At the PET-OMat-S (machine-learned potential) level, ordered Ge1.5Si1.5N4 [No. 6] ((010) biaxial strain, ε = +1%) shows a ΔE vs. the undeformed cell of 3.182 meV/atom and a half-trace of the in-plane stress tensor (compression negative) of 4.384 GPa.